SiH2F2 adsorbate on Ru/Si-terminated RuSi(110) in the CsCl structure by optB88-vdW//rev-vdW-DF2 (remark: the same calculation in rev-vdW-DF2 missed its lab check; some starts fell apart, so it may be short-lived) -> adsorption energy (negative if bound) -1.43 eV, formation energy (against HF(g), SiH4(g) and H2(g)) -4.01 eV
wurtzite AlN with Sc on 27.1% of the cation sites, (0001) film at +1% biaxial strain, one quasi-random Al35Sc13N48 cell by GGA-PBEsol (remark: not checked against measurements) -> longitudinal sound speed along c at open circuit 8.70 km/s
antipolar orthorhombic Hf0.5Zr0.5O2 (space group Pbca) in which vanadium substitutes for 6.25% of the cations and nitrogen for 3.12% of the anions, stress-free, Hf15Zr15V2O62N2 SQS supercell, one configuration by GGA-PBEsol (remark: not checked against measurements) -> shortest edge of the pseudocubic cell 4.988 Å, middle edge of the pseudocubic cell 5.047 Å, longest edge of the pseudocubic cell 5.215 Å
splitting of the silicon model compound Si(OH)3-SiH3 at the Si-Si bond by the OH⁻ anion in water, with 3 extra explicit water molecules and 1 M etchant, via an associative route by r2SCAN-D4/SMD//B3LYP-D4 (remark: this method missed its lab check) -> Gibbs energy of the product complex relative to the separated reactants (25 °C) -117.2 kJ/mol